Calculated properties

With HSE06 hybrid DFT, we obtain for a neutral Ag vacancy in Sr3Ag2Ga7 (C2/m) (36-atom cell) a N(E) within ~0.4 eV of EF of 0.338 states/eV per atom. With GAM, we obtain for tetragonal Ti₄RuNi₃ (P4/mmm) a N(E) within ~0.4 eV of EF of 1.285 states/eV per atom.